With DFT (r2SCAN), we obtain for LiAc2PtO6 in P21/c an electronic density of states N(E_F) with SO coupling of 0.52 per eV per atom.
With DFT (r2SCAN), we obtain for Pt5Sn in C2/m an electronic density of states N(E_F) with SO coupling of 0.75 per eV per atom.
Calculations on ordered W0.75Mo0.25 in P2/m with DFT (r2SCAN) yield an electronic density of states N(E_F) with SO coupling of 0.40 per eV per atom.
Calculations on Ag3SiTe4 in I-42m with r2SCAN+rVV10 yield an electronic density of states N(E_F) with SO coupling of 0.63 per eV per atom.
With DFT (r2SCAN), we obtain for BaMg2Au2 in I4/mmm an electronic density of states N(E_F) with SO coupling of 0.43 per eV per atom.
With DFT (r2SCAN), we obtain for Hf3Ag2In2 in C2/m an electronic density of states N(E_F) with SO coupling of 0.50 per eV per atom.
With DFT (r2SCAN), we obtain for SrPdPtAl5 in Imm2 an electronic density of states N(E_F) with SO coupling of 0.30 per eV per atom.
With DFT (r2SCAN), we obtain for BaPt3Al5 in Cmcm an electronic density of states N(E_F) with SO coupling of 0.37 per eV per atom.